Calculated properties

a freestanding Hf0.5Zr0.5O2 membrane with (101) faces and 6 cation layers, derived from the tetragonal P42/nmc polymorph (indexed on a 3.6 × 3.6 × 5.2 Å cell, Hf and Zr in alternate planes, bare, doped with 1 Ge for Hf per 45 Å² cell, dopants in the second cation layer) was studied in r²SCAN+rVV10 (remark: not checked against measurements), where its Ge doping energy ΔE with uptake of GeO2 (rutile) and release of HfO2 (monoclinic) equals 0.186 eV per Ge and its doping-induced shift of the dopant-side vacuum level relative to the far-side vacuum level equals 0.10 eV.

a freestanding ZrO2 membrane with (101) faces and 6 cation layers, derived from the tetragonal P42/nmc polymorph (indexed on a 3.6 × 3.6 × 5.2 Å cell, bare, doped with 1 Ge for Zr per 45 Å² cell, dopants in the second cation layer) was studied in PBEsol on r²SCAN+rVV10 geometries (remark: not checked against measurements), where its Ge doping energy ΔE with uptake of GeO2 (rutile) and release of ZrO2 (monoclinic) equals 0.113 eV per Ge and its doping-induced shift of the dopant-side vacuum level relative to the far-side vacuum level equals -0.20 eV.